{"formula": "Al8SbAs7", "sg": "F-43m", "case": "substitutional vanadium impurity at the aluminum site, ordered alloy, 16e site, 3 As + 1 Sb neighbours at a mean 2.49 Å", "xc": "DFT-HSE06", "r_min(V–As), charge state q = 0 [Å]": 2.47, "V dopant offset from the lattice site at q = 0 [Å]": 0.08, "r_min(V–As), charge state q = -1 [Å]": 2.51, "V dopant offset from the lattice site at q = -1 [Å]": 0.22}